Computed values

monoclinic Pu2Mo3Si4 [P2_1/c] by r2SCAN => formation energy from the elements -0.56 eV per atom
orthorhombic CsCeF4 [Pnma] by r2SCAN+U => formation energy from the elements -3.97 eV per atom
triclinic C11H21AlO6 [P-1] by r2SCAN+rVV10 => formation energy from the elements -0.45 eV per atom
tetragonal Li2CuSiO4 [I-42m] by r2SCAN => formation energy from the elements -2.19 eV per atom